| Crystal | Symmetry | Functional | Result |
|---|---|---|---|
| Pb2VO(SeO3)3 | P21/c | r2SCAN+U | unsigned on-site spin magnetic moment (V, w/ SOC) 0.74 Bohr magnetons; net spin magnetisation including spin-orbit coupling 1.00 μB per formula unit |
| BSeF | Pm | r2SCAN+rVV10 | hole effective mass along [010] 0.15 m₀; m*h,a 0.97 m₀ |
| Na2Ag2NpS4 | C2/m | r2SCAN shifted to the HSE06 gap | computed blueshift of the absorption onset from the bandgap 0.32 eV; direct absorption onset at α = 10 μm⁻¹ 2.75 eV; direct absorption coefficient at 589 nm 0.00 per μm; ideal solar cell efficiency η (thickness L = 0.5 μm, direct absorption) 14.2 % |
| BaCaLa2Se4 | P2/m | r2SCAN+rVV10 | CIELAB lightness L* 38; CIE 1976 a* coordinate 8; CIELAB b* -1; CIELAB chroma C* 9 |
| MnPo2O6 | P21/c | HSE06 hybrid DFT | computed minimum direct band gap 3.42 eV; computed SOC-corrected band gap 3.07 eV |
| Tm(OH)2Br | P21/m | r2SCAN+rVV10 | mean atomic volume 12.1 Å3/atom |
| Ca2Mg2Cu | Ibam | r2SCAN meta-GGA | imaginary part of the interband dielectric function at 0.5 eV 100; imaginary part of the interband dielectric function at 0.75 eV 61; imaginary part of the interband dielectric function at 1 eV 39; imaginary part of the interband dielectric function at 1.25 eV 20; imaginary part of the interband dielectric function at 1.5 eV 16; imaginary part of the interband dielectric function at 2 eV 7.2 |
| BiTeSe | C2/m | r2SCAN+rVV10 | density of states effective mass of holes 0.59 m₀; effective DOS Nv (T = 300 K) 1.1e+19 per cm³; energy separation ΔE to the next valence band 0.22 eV |